Calculated properties

PdAg$_2$Sn$_4$ (space group R$\bar{3}$m, rhombohedral) was studied in PBEsol, where its energy of formation equals -0.15 eV per atom.

Ba$_4$PO (space group P2/m, monoclinic) was studied in HSE06 (remark: doubtful: it includes the strain energy of another functional's geometry), where its energy of formation equals -1.22 eV per atom.